Calculated properties

HSE06 on r2SCAN geometries predicts that an O atom (bonded to 3 Ga; 2.84 Å from the defect) at interstitial H (charge -1; as H on metal; nearest metals Ga at 1.6 Å, Zn at 1.7 Å, In at 3.3 Å, Ga at 3.4 Å and In at 3.4 Å) in amorphous InGaZnO4 of low density (5.24 g/cm³) (remark: such values missed their lab check; a learned potential made the glass; usually not the lowest form at this charge) has a ¹⁷O C_Q of 5.57 MHz.